According to DFT (r2SCAN), the (11-20) surface plane of ZnK4Sb2 in No. 166 (11.9 Å film) has a VBM depth below vacuum of 3.1 eV.